Task: estimate the r2SCAN+rVV10 result for Cs4PtCO3 [Cm, monoclinic].
Answer: net magnetic moment 0.00 μB per atom

Task: estimate the DFT-r2SCAN result for BaLa3Cu4O12 [Im-3, cubic].
Answer: net magnetic moment 0.00 μB per atom